Calculated properties

Formula, Space group, System, Functional, Remark, Result
amorphous In-Ga oxide (In:Ga = 1:5), -, "Ga atom (with a share of the trapped electrons; neighbours O at 1.90, 1.90 and 1.92 Å; nearest metal Ga at 2.56 Å; 1.35 Å from the defect) at an O vacancy (charge 0; the missing O was bonded to 4 Ga; nearest metals Ga at 1.3 Å, Ga at 1.6 Å, Ga at 2.3 Å, Ga at 2.3 Å and Ga at 3.4 Å)", r2SCAN, "such values missed their lab check; a learned potential made the glass; the sign means little, as η is near 1", ⁷¹Ga NMR quadrupolar coupling parameter C_Q 20.1 MHz; η (EFG) 0.98
non-crystalline InGaZnO4 formed by cooling at 3 kelvin per picosecond, -, "O atom (bonded to 1 In and 2 Zn; 3.78 Å from the defect) at an O vacancy holding one H (charge -1; as H on metal; the missing O was bonded to 1 In and 2 Ga; nearest metals Ga at 1.6 Å, In at 1.6 Å, Ga at 2.2 Å, In at 3.1 Å and Ga at 3.6 Å)", r2SCAN, "such values missed their lab check; a learned potential made the glass; metals trap two of the electrons, and in HSE06 such forms are almost never as stable as charge +1", C_Q(¹⁷O) 1.73 MHz; η (EFG) 0.42
dissociative attachment of an electron to an isolated Mn(OH) molecule yielding OH⁻ and atomic Mn, -, -, PBE0-D3(BJ)//ωB97X-D3(BJ), not checked against measurements, thermodynamic threshold energy at 0 K 1.86 eV
reactant complex of the gas-phase reaction Ru(tmm)(CO)2 + Si(OH)(CH3)(OSiH3)2 → RuH(OSi(CH3)(OSiH3)2)(tmm)(CO)2, -, singlet; second reactant: a molecular model of a silanol beside a methyl; surface modeled: a low-k organosilicate; tmm: trimethylenemethane, PW6B95-D3(BJ)//ωB97X-D3(BJ), not checked against measurements, "enthalpy minus the summed enthalpies of the isolated reactants, all at 298 K -119.8 kJ mol⁻¹"
clean Mo(110) surface, -, "reaction Ru(chd)(CO)3 → Ru(chd)(CO)2* + CO* (Ru(chd)(CO)3 = tricarbonyl(1,3-cyclohexadiene)ruthenium), 1.12 nm² cell", r2SCAN+rVV10, -, Ru–C separation at the saddle point for the bond that breaks 2.80 Å; lower bound on the imaginary frequency along the reaction coordinate at the transition state 30 cm^-1
clean TiSi2(001) with the C54 structure, -, "bis(tert-butylimido)bis(dimethylamido)molybdenum adsorbed, 1.57 nm² cell", r2SCAN+rVV10, includes a rearrangement of the surface; the adsorbed molecule has a nearly broken bond; the slab has a lower form, "adsorption-induced dipole moment per cell, positive if its positive end points away from the surface 0.56 e Å; work function change upon adsorption -0.67 eV; zero-point energy correction to the adsorption energy 0.11 eV; entropy change on adsorption (harmonic approximation, 250 °C, 1 bar) -320 J/(mol K)"
polar orthorhombic (Pca21) Hf0.5Zr0.5O2 with Gd on 6.25% of the cation sites and compensating vacancies on 1.56% of the O sites, -, "(001) film at +3% biaxial strain, one quasi-random Hf15Zr15Gd2O63 cell, single domain, axis 1 the long one and 3 along the polarization as counted from fluorite", LDA, not checked against measurements, second-order elastic constant C44 79 GPa; second-order elastic constant C55 60 GPa; second-order elastic constant C66 91 GPa
OH-terminated α-Al2O3(0001) with a bridging-OH coverage of 15.3 per nm², -, "reaction O-MoCl4* + H2O → O-MoCl3(OH)* + HCl (co-reactant's ligand exchange; following O-H* + MoCl5 → O-MoCl4* + HCl; the grafted Mo is bonded to one O of the surface), 1.37 nm² cell", r2SCAN+rVV10, not checked against measurements, "adsorption energy of the reactant before it reacts (negative values mean binding) -0.76 eV; overall reaction energy, from separated reactants to separated products 0.23 eV; pre-desorption reaction energy, from separated reactants to adsorbed products -0.32 eV; desorption energy of the gas-phase product 0.55 eV"
hydroxylated bixbyite In2O3(111) surface with 3.4 bridging OH/nm², -, "band of the bend of OH bonded to three In (the lower in wavenumber of 2 such; 3 modes per cell) at the reacting site after the step O-H* + HfCl4 → O-HfCl3* + HCl, 1.8 nm² cell", r2SCAN+rVV10, not checked against measurements; the product may have lower forms, surface-normal component of the infrared intensity per cell 39 km/mol
anatase TiO2, "I41/amd, #141", Au_{i} defect, G0W0 from r2SCAN + r2SCAN relaxation energies, "a lower state may be missing; spin-orbit coupling matters here, and is left out; less sure for a partly filled d or f shell; the host's gap is unsure; not converged with the cell's size; not checked against measurements", (3+/+) defect level above the top of the valence band 2.19 eV
indium-doped wurtzite GaN (33.3% of cation sites), -, "(0001) film at +1% biaxial strain, one quasi-random Ga32In16N48 cell", LDA, not checked against measurements, lattice parameter a 3.301 Å; lattice constant c 5.280 Å
O-vacancy defect in an a-In-Ga-O film composition of In:Ga = 1:1 (atomic), -, 180-atom sample no. 6, r2SCAN + transition-state theory, a learned potential made the glass; not checked against measurements, "activation energy for defect diffusion (charge +2, 100–400 °C) 1.13 eV; lg(D0 / cm² s⁻¹), charge state +2, Arrhenius fit over 100–400 °C -2.8"
gas-phase dissociation MoMeCl3⁺ → MoCl3 + CH3⁺, -, -, ωB97M-V//ωB97X-D3(BJ), not checked against measurements, 0 K dissociation energy 3.42 eV
Heusler AgAuZn2, -, -, LAK, not checked against measurements, ρ₀λ figure of merit in the constant-mean-free-path approximation 8.60 ×10⁻¹⁶ Ω m²
bare Cu(111) surface, -, "ordered monolayer of the phosphonic acid C6H6F9O3P (R-PO(OH)2 → RPO3H* + ½ H2, R = 1H,1H,2H,2H-perfluorohexyl)", r2SCAN+rVV10 on rev-vdW-DF2 geometries, "not checked against measurements; a small difference, which magnifies errors", ΔE_rxn per additional molecule for a coverage change from 2.60 to 3.04 nm⁻² (exothermic if negative) -3.7 eV; ΔE_rxn per additional molecule for a coverage change from 3.04 to 3.64 nm⁻² (exothermic if negative) -2.3 eV
hydrogenated amorphous silicon carbonitride (SiCN:H) with 39% H (modelled as Si36N22C28H54), -, "reaction Si-CH3 + H2O → Si-OH + CH4 of one molecule with one Si-CH3 bond, at one 1.86 Å bond picked for a low transition state, with the attacked Si bonded to 3 N and 1 C, and the leaving C to 3 H and 1 Si at angles of 109°, 112° and 113° to the bond", rev-vdW-DF2 on r2SCAN+rVV10 geometries, "barely checked against measurements; the glass is a bond-switching model; probably about 0.2 eV too low, to judge by coupled cluster on molecules", ETS (vs. free gas + empty glass) 1.46 eV; activation energy relative to the molecule's lowest-energy state next to the bond 1.79 eV